Calculated properties

We ran PBE+rVV10L on monoclinic LiV$_2$O$_4$ (P2$_1$/m) and found that its theoretical band gap is 0.0 eV.
We ran MACE-MPA-0 (machine-learned potential) on monoclinic ordered GaP$_{0.5}$As$_{0.5}$ (Cm) (+1.6% [001] uniaxial strain) and found that its volume is 22 Å³ per atom.
When orthorhombic CdSb (Pbca) is calculated with GGA-PBEsol (remark: doubtful: so small a gap may close between the k-points), the theoretical band gap is 0.0 eV. Experiment gives it a band gap of 0.48 eV (orthorhombic).
We ran GGA-PBEsol on Re2AgIn (P4/mmm) and found that its energy of formation is 0.9 eV per atom.